First-principles data

- MoS2 on WSi2N4: HSE06 with r2SCAN's spin-orbit shift theoretical band gap of WSi₂N₄ 2.730 eV, theoretical band gap of MoS₂ 2.074 eV
- monolayer ZrNI stacked on monolayer MoSi₂N₄: HSE06 with r2SCAN's spin-orbit shift theoretical band gap of MoSi₂N₄ 2.396 eV, theoretical band gap of ZrNI 1.168 eV
- monolayer PtSTe stacked on monolayer HfS₂: HSE06 with r2SCAN's spin-orbit shift (remark: unreliable, as it has next to no gap) theoretical band gap of HfS₂ 2.007 eV, theoretical band gap of PtSTe 1.230 eV
- monolayer MoTeSe stacked on monolayer PtTeS: HSE06 with r2SCAN's spin-orbit shift theoretical band gap of PtTeS 1.230 eV, theoretical band gap of MoTeSe 1.592 eV